{"formula": "SnRuBa2O6", "sg": "Fm-3m, no. 225", "case": "point defect v_Ba×, cell size N_atoms = 30", "xc": "PBEsol", "spin polarisation in the vicinity of the Fermi level [%]": -64.94}
{"formula": "DyPd2Sn", "sg": "Fm-3m", "case": "(110) surface, 9.5 Å film", "xc": "PBEsol", "remark": "doubtful", "spin polarisation in the vicinity of the Fermi level [%]": -75.79}
{"formula": "PtAu3", "sg": "P-6m2", "case": "Co substituting for Pt, 1 in 9", "xc": "HISS", "remark": "doubtful: the run may have ended in a false, metastable or unconverged electronic or spin state", "spin polarisation in the vicinity of the Fermi level [%]": -4.99, "net magnetic moment of the simulation cell (spin only) [Bohr magnetons]": 3.691, "maximum spin magnetic moment on a single atom [Bohr magnetons]": 2.361}
{"formula": "Co3CsO6", "sg": "C2/m, no. 12", "xc": "LDA", "remark": "doubtful: the smearing may have much effect on the result", "spin polarisation in the vicinity of the Fermi level [%]": -40.19, "maximum spin magnetic moment on a single atom [Bohr magnetons]": 0.451}